DFT results

compound  system  theory  remark  result
Si(100)-(2×1), with one H on each dimer atom  band of the antisymmetric Si-Cl stretch of Cl bonded to Si (2 modes per cell) at the reacting site after the step Si-H* + SiCl4 → Si-SiCl3* + HCl, 1.2 nm² cell  rev-vdW-DF2  the product may have lower forms  mean length of the stretching bonds 2.066 Å
a-SiO2 (4.1 OH/nm²)  band of the Si-O stretch of O bonded to Hf and Si (mixed with the motion of the slab's own bonds; Hf-O stretch of O bonded to Hf and Si; one mode per cell) at the reacting site after the step O-H* + HfCl4 → O-HfCl3* + HCl, 1.5 nm² surface cell  r2SCAN+rVV10  one small patch, and a learned potential made the glass; the product may have lower forms  mean length of the stretching bonds 1.589 Å; Cartesian force constant between the bond's two atoms (along the bond) 29.4 eV/Å²; share of the named motion in the band 61 %